First-principles data

mBEEF gives a Cd-for-Ag substitution in AgInSn2 (P4/mmm, no. 123) (substituted fraction x = 1/9) (remark: doubtful) a density of states within about 0.4 eV of the Fermi level of 0.376 states/eV per atom.
DFT-PBEsol gives CoSn4 (Ccce) a volume of 21.6 Å³ per atom.
DFT-r2SCAN predicts that HfPt2Cu (Pmmn, no. 59) has a volume of 15.5 Å³ per atom.
DFT (LDA) gives the (110) surface of Ag2SiAs2 (I-42d) (7.2 Å film) an electron affinity of 4.24 eV.
DFT-PBEsol gives the (11-20) surface of KTlO2 (R-3m) (8.6 Å film) an electron affinity of 3.44 eV.
DFT-r2SCAN predicts that Li substituting for Zn (4-fold site) in Ba2MgZn3Si4 (P-4m2) (1 in 12) has a substitution energy of 0.19 eV.
HSE03 gives a Pd-for-Ni substitution in HfNi4Au (F-43m, no. 216) (substituted fraction x = 1/16) a density of states within about 0.4 eV of the Fermi level of 0.472 states/eV per atom.
mBEEF gives the (110) face of YLuS3 (Cmcm, no. 63) (7.1 Å thick film) an electron affinity of 3.97 eV.
r2SCAN+rVV10 gives the (110) surface of Nb8Ni (I4/mmm) (6.8 Å film) a surface energy of 2.75 J/m².
DFT-PBEsol predicts that KIn2F7 (Cmmm, no. 65) has an elastic Debye temperature of 316.6 K.
optPBE-vdW gives neutral In on the Se site (site 1 of 4) in ordered In0.5Ga0.5Se (P-6m2, no. 187) (relative to the pure elements, supercell of 48 atoms) (remark: doubtful: it includes the strain energy of another functional's geometry) a formation energy of 2.28 eV.
rSCAN gives an In-for-Fe substitution in CsCl-type FeSi (substituted fraction x = 1/16) (remark: doubtful: it includes the strain energy of another functional's geometry) a substitution energy of 6.55 eV.
DFT-PBEsol gives the (101) face of LaIrSbO (P4/nmm, no. 129) (7.6 Å thick film) a density of states within about 0.2 eV of the Fermi level of 0.236 states/eV per atom.
rVV10 gives a sheet of AuBi2F12 (P-1, no. 2) (layer count 2) (remark: doubtful: the cells may differ in a second way, such as a distortion that only some of them made, so their differences needn't come from the stated change) a cleavage energy of 0.21 J/m².
rVV10 predicts that a neutral native C interstitial in SnGe2C (P-6m2, no. 187) (supercell of 32 atoms) (remark: doubtful: the moment doesn't fit the electron count, so bands are partly filled on this k-mesh) has a net spin moment of the cell of 0.750 μB and a largest spin moment on one atom of 0.201 μB.
DFT-r2SCAN predicts that a neutral Pd vacancy (site 1 of 3) in Zr3Pd5 (P4/mmm) (32-atom cell) has a density of states within about 0.4 eV of the Fermi level of 0.560 states/eV per atom.
DFT-PBEsol predicts that a Re-for-Zn substitution in ZnAl2O4 spinel (substituted fraction x = 1/8) (remark: doubtful: a missing or small moment may come from starting with too little spin, or none) has a net spin moment of the cell of 0.924 μB and a largest spin moment on one atom of 0.609 μB.
r2SCAN+D3(BJ)-ATM predicts that a Cl-for-O substitution (next to 2 Ir and 1 Ru) in RuIrO4 (Cmmm, no. 65) (substituted fraction x = 1/16) has a density of states within about 0.4 eV of the Fermi level of 0.486 states/eV per atom.
DFT-PBEsol gives a S-for-Sb substitution (site 1 of 7) in In7GaAsSb7 (Cm, no. 8) (substituted fraction x = 1/21) (remark: doubtful) a substitution energy of -0.49 eV.
PBEsol+DMFT gives SrCuNiF6 (C2, no. 5) a largest lasting moment of a d shell in the paramagnet of 1.929 μB and a largest instantaneous moment of a d shell of 1.947 μB.
r2SCAN+SOC predicts that a neutral Al vacancy in Ag2CuAl (P2/m, no. 10) (relative to the pure elements, supercell of 32 atoms) (remark: doubtful: it includes the strain energy of another functional's geometry) has a formation energy of 1.19 eV.
DFT-PBEsol gives a (11-20) film of BaSrCuGe (thickness: approx. 9 Å, indexing: ordered cell) a lattice constant a of 7.486 Å, a lattice constant b of 8.707 Å, a mean distance to the nearest neighbour of 2.752 Å and a height between the outermost atoms of 6.939 Å.
vdW-DF2 predicts that PuSe (Fm-3m, no. 225) has a density of states within about 0.4 eV of the Fermi level of 3.017 states/eV per atom, a spin polarisation near the Fermi level of 90.40 % and a largest spin moment on one atom of 5.408 μB.
DFT (LDA) predicts that the (110) surface of Sc2In3 (P4/m) (10.0 Å film) has a calculated band gap of 0.00 eV.